Relaxed structures from a DFT study of the reaction Ni(CH2CHCH2)(Cp)* → Ni(CH2CHCH2)* + (Cp)* on Al/Ni-terminated NiAl(110) precovered with 5.3 CH3 per nm²

They can include metastable forms and reference structures, such as a clean host or a free molecule. Learned potentials proposed many of the starting structures, and made any amorphous part.

A slab (Al32C5H15Ni32), relaxed in rev-vdW-DF2 with the first 32 atoms held:
84
Lattice="9.9787 0 0 -3.3262 9.408 0 0 0 25" pbc="T T F"
Ni 0 0 6
Al 2.495 0 6
Ni 4.989 0 6
Al 7.484 0 6
Al -0.832 2.352 6
Ni 1.663 2.352 6
Al 4.158 2.352 6
Ni 6.652 2.352 6
Ni -1.663 4.704 6
Al 0.832 4.704 6
Ni 3.326 4.704 6
Al 5.821 4.704 6
Al -2.495 7.056 6
Ni 0 7.056 6
Al 2.495 7.056 6
Ni 4.989 7.056 6
Al 0.832 1.176 8.037
Ni 3.326 1.176 8.037
Al 5.821 1.176 8.037
Ni 8.316 1.176 8.037
Ni 0 3.528 8.037
Al 2.495 3.528 8.037
Ni 4.989 3.528 8.037
Al 7.484 3.528 8.037
Al -0.832 5.88 8.037
Ni 1.663 5.88 8.037
Al 4.158 5.88 8.037
Ni 6.653 5.88 8.037
Ni -1.663 8.232 8.037
Al 0.832 8.232 8.037
Ni 3.326 8.232 8.037
Al 5.821 8.232 8.037
Ni 0.021 0.017 10.043
Al 2.508 0.021 10.041
Al 4.16 2.35 10.02
Al 0.814 4.738 9.994
Ni 3.302 4.708 10.027
Ni 4.976 7.035 9.968
Ni -0.002 7.056 10.006
Al 2.48 7.056 10.022
Al 7.473 7.064 9.993
Ni 5.014 0.047 10.105
Al 7.494 0.014 10.1
Ni 1.619 2.373 10.093
Al 9.129 2.37 10.1
Al 5.807 4.662 10.096
Ni 8.288 4.685 10.117
Ni 6.649 2.331 10.305
Ni 6.673 5.959 11.911
Ni 3.282 8.112 11.937
Ni -1.679 8.227 11.913
Ni 3.306 1.183 11.983
Ni 8.403 1.183 12.048
Ni 4.893 3.428 12.02
Al 2.506 3.542 12.03
Ni 0.095 3.706 11.967
Ni 1.675 5.884 11.991
Al 5.789 8.179 12.034
Al 4.192 5.877 12.088
Al -0.86 5.964 12.091
Al 0.787 8.239 12.081
Al 0.836 1.147 12.177
Al 5.883 1.064 12.379
Al 7.443 3.578 12.366
C 3.579 2.813 13.724
C 0.363 5.052 13.684
C -0.328 1.163 13.926
H 8.535 1.207 14.02
H 1.332 5.482 14.023
H 3.472 1.761 14.059
H 4.563 3.171 14.094
H 0.313 4.017 14.079
H 2.828 3.388 14.303
H -0.407 5.613 14.252
H -0.02 0.239 14.44
C 5.975 0.6 14.366
C 7.365 3.917 14.377
H 0.027 2.026 14.51
H 3.279 9.116 14.516
H 7.398 4.998 14.588
H 4.979 0.362 14.773
H 6.417 3.548 14.792
H 8.184 3.429 14.927
H 6.405 1.422 14.959
